Calculated properties

When HfMoCN (No. 157) is calculated with PET-OMAD-S (machine-learned potential), the elastic constant C44 is 152.6 GPa, the Poisson's ratio (Hill average) is 0.297, the longitudinal speed of sound in a polycrystal is 6.318 km/s, the transverse speed of sound in a polycrystal is 3.397 km/s and the elastic Debye temperature is 497.6 K. We ran MACE-MPA-0+D3(BJ) (machine-learned potential) on KIrTe2 (No. 194) and found that its elastic constant C44 is 23.59 GPa, its Poisson's ratio (Hill average) is 0.282, its longitudinal speed of sound in a polycrystal is 3.406 km/s, its transverse speed of sound in a polycrystal is 1.875 km/s and its elastic Debye temperature is 207.0 K. We ran DFT (PBEsol) on InAl4P4N (No. 160) and found that its elastic constant C44 is 35.15 GPa, its Poisson's ratio (Hill average) is 0.347, its Vickers hardness (empirical estimate) is 4.600 GPa, its longitudinal speed of sound in a polycrystal is 6.456 km/s, its transverse speed of sound in a polycrystal is 3.128 km/s and its elastic Debye temperature is 390.6 K. When HgCd3S3Te (No. 160) is calculated with Stillinger-Weber (force field), the elastic constant C44 is 27.30 GPa, the Poisson's ratio (Hill average) is 0.277, the longitudinal speed of sound in a polycrystal is 4.018 km/s, the transverse speed of sound in a polycrystal is 2.231 km/s and the elastic Debye temperature is 247.3 K.